Simulation summary

When a lanthanum-for-barium substitution in Ba3CaSi2 [Ibam] (on the 4a site, fractional coordinates 0, 0, 0.25) is calculated with r2SCAN with HSE06 band edges (remark: further charges may be stable), the transition level above valence band (+1/0) is 0.34 eV and the transition level below conduction band (+1/0) is 0.00 eV.